Calculated properties

At the HSE06@PBE level, a two-dimensional (2D) nanosheet of diantimony trisulfide in C2/m (2 monolayers) shows a calculated bandgap of 1.69 eV. As measured, bulk Sb2S3 (antimonite, Pnma) has a band gap of 1.7 eV.